Calculated properties

r2SCAN+rVV10 and r2SCAN run on monoclinic Sn3GeS4 (space group Pm) finished: frequency ω of the strongest infrared-active mode = 173 cm⁻¹, intensity of the strongest IR band = 1779 km/mol, infrared intensity sum = 5518 km/mol, max. polar LO freq. = 314 cm⁻¹
r2SCAN with spin–orbit coupling run on Ca3Ir(CN)3 (space group P63/m) (remark: The undoped crystal's own electrons and holes change the coefficient by 10 μV/K or more up to 10¹⁸ per cm³ at 600 K and up to 10¹⁹ at 900 K, and the second set's often at heavier doping and lower temperature too. Those values, of which some even have their sign reversed, hang on the gap, and on giving electrons and holes the same relaxation time. r2SCAN usually makes a gap too narrow. HSE06 gives these bands a gap of 1.43 eV) finished: intrinsic Seebeck coefficient along the a axis at 600 K = -595 uV/K, intrinsic Seebeck coefficient along the a axis at 900 K = -438 uV/K, intrinsic c-axis thermopower at 600 K = -367 uV/K, intrinsic c-axis thermopower at 900 K = -310 uV/K